Within PET-OMat-S (machine-learned potential), Hg3Cd3S2Se4 [P3m1, #156] is found to have a mean atomic volume of 29.1 Å^3/atom.